Simulation summary

amorphous-phase InGaZnO<sub>4</sub>, In atom (bonded to 6 O; 3.38 Å from the defect) at an O vacancy holding one H (charge +1; as H on metal; the missing O was bonded to 1 In, 1 Ga and 1 Zn; nearest metals In at 1.9 Å, Ga at 2.3 Å, Zn at 2.4 Å, In at 2.8 Å and In at 3.4 Å) by HSE06 on r2SCAN geometries (remark: such values missed their lab check, which had only other elements; a learned potential made the glass) => ¹¹⁵In NQCC (C_Q) -219 MHz